Computed values

formula; space group; system; functional; result
CsIrF6; R-3m; +0.75% uniaxial strain along [0001]; HSEsol; net magnetization 0.2 μB per atom
ordered GaSe0.5S0.5; P2/m; +1% uniaxial strain along [010], other dimensions held; PBE0; calculated lowest direct band-gap energy E_dir 3.085 eV
HfZrSi2C4; P3m1; +4.5% biaxial strain in the (0001) plane; PET-OMAD-S (machine-learned potential); mean atomic volume 14 A^3/atom
tin disulfide (SnS2); -; two-dimensional crystal, +1.2% biaxial strain in its plane; DFT-LDA; frequency of the lowest Γ-point optical mode (negative values denote imaginary frequencies) 196.5 cm-1